When the gas-phase dissociative electron attachment e⁻ + InHI → InI⁻ + H is calculated with CCSD(T)//ωB97X-D3(BJ) (remark: not checked against measurements), the thermodynamic energy threshold E_thr at 0 K is 0.15 eV. When the gas-phase dissociative ionization e⁻ + WO(OMe)2 → WO(OMe)⁺ + OCH3 + 2 e⁻ is calculated with CCSD(T)//ωB97X-D3(BJ) (remark: not checked against measurements; a ground state's spin is unsure), the thermodynamic energy threshold E_thr at 0 K is 12.71 eV. We ran CCSD(T)//ωB97X-D3(BJ) on the gas-phase ion-pair formation e⁻ + tBuBr → CH3CBr(CH2)CH3⁺ (rearranged) + H⁻ + e⁻ (parent molecule: tert-butyl bromide) (remark: not checked against measurements) and found that its thermodynamic energy threshold E_thr at 0 K is 10.47 eV. When the gas-phase dissociative electron attachment e⁻ + SiHF2I → SiHF2⁻ + I is calculated with r2SCAN-D4//ωB97X-D3(BJ) (remark: not checked against measurements), the thermodynamic energy threshold E_thr at 0 K is 1.76 eV. We ran B2GP-PLYP-D3(BJ)//ωB97X-D3(BJ) on the gas-phase dissociative ionization e⁻ + GeMe(NH2) → Ge(NH2) + CH3⁺ + 2 e⁻ (remark: not checked against measurements) and found that its thermodynamic energy threshold E_thr at 0 K is 12.47 eV. We ran CCSD(T)//ωB97X-D3(BJ) on dissociative ionization of gas-phase LaFCl2 by electron impact to give LaFCl⁺ + Cl + 2e⁻ (remark: not checked against measurements) and found that its thermodynamic energy threshold E_thr at 0 K is 11.08 eV. When the gas-phase reaction of Ir(O2CH) with a free electron to produce Ir and the O2CH⁻ anion is calculated with CCSD(T)//ωB97X-D3(BJ) (remark: not checked against measurements; a ground state's spin is unsure), the thermodynamic energy threshold E_thr at 0 K is -0.28 eV. When the gas-phase dissociative electron attachment e⁻ + TMDSO → (CH3)2SiHOSiH(CH2)CH3⁻ + H (parent molecule: 1,1,3,3-tetramethyldisiloxane) is calculated with CCSD(T)//ωB97X-D3(BJ) (remark: not checked against measurements), the thermodynamic energy threshold E_thr at 0 K is 2.93 eV. When the gas-phase dissociative electron attachment e⁻ + TaEtCl → TaEt⁻ + Cl is calculated with B2GP-PLYP-D3(BJ)//ωB97X-D3(BJ) (remark: not checked against measurements; a ground state's spin is unsure), the thermodynamic energy threshold E_thr at 0 K is 4.80 eV. When the gas-phase ion-pair formation e⁻ + ZrClBr3 → ZrBr3⁺ + Cl⁻ + e⁻ is calculated with B2GP-PLYP-D3(BJ)//ωB97X-D3(BJ) (remark: not checked against measurements), the thermodynamic energy threshold E_thr at 0 K is 9.03 eV. We ran B2GP-PLYP-D3(BJ)//ωB97X-D3(BJ) on the gas-phase dissociative ionization e⁻ + Rh(acac)2 → Rh(acac) + acac⁺ (rearranged) + 2 e⁻ (acac: acetylacetonato) (remark: not checked against measurements; a ground state's spin is unsure) and found that its thermodynamic energy threshold E_thr at 0 K is 12.51 eV. When dissociative ionization of gas-phase Ge(GeH3)Cl3 by electron impact to give Ge(GeH3)Cl2⁺ + Cl + 2e⁻ is calculated with r2SCAN-D4//ωB97X-D3(BJ) (remark: not checked against measurements), the thermodynamic energy threshold E_thr at 0 K is 11.36 eV. We ran B2GP-PLYP-D3(BJ)//ωB97X-D3(BJ) on the SH⁻ + ZrH3 fragmentation channel in DEA to gaseous ZrH3(SH) (remark: not checked against measurements) and found that its thermodynamic energy threshold E_thr at 0 K is 1.89 eV. We ran r2SCAN-D4//ωB97X-D3(BJ) on the gas-phase dissociative ionization e⁻ + InMe2(iBu) → InMe(iBu) + CH3⁺ + 2 e⁻ (remark: not checked against measurements) and found that its thermodynamic energy threshold E_thr at 0 K is 12.58 eV. We ran CCSD(T)//ωB97X-D3(BJ) on the gas-phase ion-pair formation e⁻ + GeMe3F → GeMe3⁺ + F⁻ + e⁻ (remark: not checked against measurements) and found that its thermodynamic energy threshold E_thr at 0 K is 8.81 eV. We ran r2SCAN-D4//ωB97X-D3(BJ) on the gas-phase dissociative electron attachment e⁻ + Ni(dmamp)2 → Ni(dmamp) + dmamp⁻ (dmamp: 1-dimethylamino-2-methyl-2-propoxo) (remark: not checked against measurements) and found that its thermodynamic energy threshold E_thr at 0 K is 2.83 eV.